First-principles data

CrMo$_{2}$N$_{2}$Nb in P4mm, +2% biaxial strain in the (001) plane by r²SCAN (remark: doubtful) => total magnetic moment per atom 0.39 μB/atom